Simulation summary

Compound  Space group  Case  experiment  Theory  Result
BaSe2  I4/mmm  -  -  r2SCAN meta-GGA  computed minimum direct energy gap 1.445 eV
spinel CdCr2Se4  Fd-3m  -  optical gap 1.32 eV (spinel, absorption edge)  HSEsol  computed electronic band gap 1.24 eV
TiTaW2Mo4  P4/mmm  -  -  DFT-LDA  computed electronic band gap 0.00 eV
InSe  -  nanosheet  -  DFT (PBE)  CBM depth below vacuum 4.38 eV
OsAgS3  R3c  -  -  DFT (PBE)  a-axis lattice constant 6.293 Å; unit-cell parameter c 15.93 Å; crystal density 7.192 g/cm³; mean nearest-neighbour distance 2.352 Å; shortest Ag–neighbor distance in the first coordination shell 2.506 Å; longest Ag bond length in the first coordination shell 2.608 Å
AlB3As4  C2/m  -  -  PBE+D3(BJ)  atomic volume 15.3 Å^3/atom
TaW3N4  Amm2  -  -  DFT (PBE)  longest N bond length in the first coordination shell 2.233 Å
MoTe2  -  nanosheet, in-plane strain: +6%, biaxial  -  Stillinger-Weber (force field)  energy difference ΔE with respect to the unstrained lattice 77.50 meV per atom; mean normal membrane stress (tension positive) 4.934 N/m